Q: What does harmonic transition-state theory on rev-vdW-DF2 give for the reaction Rh(cod)(Cp)* + H* → Rh(cod)* + CpH* on Rh(111) precovered with 5.1 H per nm² (1.57 nm² cell, cod: 1,5-cyclooctadiene) (remark: this method missed its lab check on clean surfaces' barriers; the path may rise further; a lower path may have been missed; only an estimate, as no saddle converged; may be too fast, as any rise to the separated fragments isn't counted)?
A: The log10 of the forward rate coefficient in s⁻¹ per surface site at 200 °C, for unit coverages of the reactants is 4.8, the log10 of the forward rate coefficient in s⁻¹ per surface site at 300 °C, for unit coverages of the reactants is 6.2 and the log10 of the forward rate coefficient in s⁻¹ per surface site at 400 °C, for unit coverages of the reactants is 7.3.

Q: What does harmonic transition-state theory on optB88-vdW//rev-vdW-DF2 give for the splitting of surface-bound SiH2Br into surface-bound SiH2 and one bromine adatom on the silicon/titanium-terminated (131) face of C54 TiSi2 (a-axis shortest, c-axis longest) (remark: the same calculation in rev-vdW-DF2 missed its lab check on barriers)?
A: The base-10 logarithm of the forward reaction rate constant in s⁻¹ at 200 °C is 12.6, the base-10 logarithm of the forward reaction rate constant in s⁻¹ at 300 °C is 12.6, the base-10 logarithm of the forward reaction rate constant in s⁻¹ at 400 °C is 12.6 and the common logarithm of the rate constant of the back reaction in s⁻¹ per site, at 300 °C and unit coverages is 4.9.